Calculated properties

Formula & Symmetry & System & Functional & Remark & Result \\
\hline
single quintuple layer of Al$_{2}$SSe$_{2}$ in the α-In$_{2}$Se$_{3}$ type with Se-Al-S-Al-Se atomic sheets from the bottom & - & in a form that is polar, but stacked as AbBaC, on its own relaxed lattice & GGA-PBEsol & not checked against measurements & energy measured from that of the polar configuration 9.52 meV per 5-atom cell \\
tetragonal SrTiO3 & I4/mcm & Mn on Ti's site, charge 0, spin 3/2, about C1 symmetry, nucleus: O with 1 Mn at 1.88 Å, 1 Ti at 2.04 Å and 3 Sr at 2.65 to 2.78 Å, 1.88 Å from the atom with the most spin & HSE & some of the distortion may be the host's own; its structure isn't quite that of the measured centre & ¹⁷O A-tensor eigenvalue of smallest magnitude -3.59 MHz; intermediate-magnitude principal value of the ¹⁷O hyperfine tensor -3.80 MHz; ¹⁷O HFC principal value A$_{ii}$ (greatest in magnitude) 8.17 MHz; core-polarisation term of the isotropic ¹⁷O HFCC 0.49 MHz \\
amorphous Al2O3 on amorphous In3GaZn2O8 & - & Ga atom (bonded to 4 O at 1.86 to 1.89 Å; 2.9 Å from the defect's centre; 1.2 Å into the amorphous In3GaZn2O8 from the interface) at an O vacancy (charge +2; 1.1 Å into the amorphous In3GaZn2O8 from the interface) in a stack & r²SCAN ΔSCF on HSE06 geometries & atoms' shifts narrowly missed their lab check; one small model of the interface; includes a wider rearrangement of the stack & Ga 2p chemical shift relative to the same atom in the absence of the defect 0.65 eV \\
adsorbed O$_{3}$ on β-Si$_{3}$N$_{4}$(0001) with surface Si–H and NH densities of 6.0 and 6.0 nm⁻² & - & undissociated, 0.67 molecules/nm² & r²SCAN+rVV10 & the gap nearly closes, so it's sensitive to the cell and method; at best metastable, as a reacted form is lower in r2SCAN+rVV10 & Q$_{Bader}$(adsorbate), net -0.33 e; shift in the local vacuum level above the surface upon adsorption 0.48 eV; unsigned net spin moment of the adsorbate by Hirshfeld population analysis 0.33 μ_B \\